Simulation summary

- Hf₂Zr₃C₅ in R3̄m: GGA-PBEsol density of states within about 0.2 eV of the Fermi level 0.150 states/eV per atom